{"formula": "Si2N2O", "sg": "Cmc21", "case": "+1.2% shear strain between [100] and [010]", "xc": "LAK", "hole conductivity effective mass (directional harmonic mean) [m_0]": 2.384}
{"formula": "Ca4N2ClI", "sg": "R-3m, No. 166", "xc": "DFT-r2SCAN", "hole conductivity effective mass (directional harmonic mean) [m_0]": 0.825}
{"formula": "C4F6", "sg": "R-3m", "case": "at 1.5 GPa", "xc": "rVV10", "remark": "doubtful", "hole conductivity effective mass (directional harmonic mean) [m_0]": 7.533}
{"formula": "C28H14O6", "sg": "P21/c", "xc": "DFT (LDA)", "hole conductivity effective mass (directional harmonic mean) [m_0]": 2.737}
{"formula": "Cs4MgCdSi2", "sg": "C2/m", "xc": "DFT-r2SCAN", "hole conductivity effective mass (directional harmonic mean) [m_0]": 0.762, "polycrystalline shear modulus in the Voigt-Reuss-Hill approximation [GPa]": 5.46, "VRH-averaged elastic modulus E [GPa]": 14.46, "Poisson's ratio (Voigt–Reuss–Hill average)": 0.325, "speed of sound (longitudinal, polycrystalline) [km s⁻¹]": 2.411}
{"formula": "Ga2AlSb3", "sg": "Cm, No. 8", "xc": "mBJ", "hole conductivity effective mass (directional harmonic mean) [m_0]": 0.141}
{"formula": "BaLa2Nb2O9", "sg": "I4/mmm", "case": "-0.5% uniaxial strain along [100]", "xc": "DFT-r2SCAN", "hole conductivity effective mass (directional harmonic mean) [m_0]": 1.704, "ΔE vs. the undeformed cell [meV atom⁻¹]": 0.321, "longitudinal stress in uniaxial tension (+) or compression (−) [GPa]": -1.331}
{"formula": "Zn2PbS3", "sg": "P-3m1, No. 164", "xc": "DFT-r2SCAN", "hole conductivity effective mass (directional harmonic mean) [m_0]": 0.410}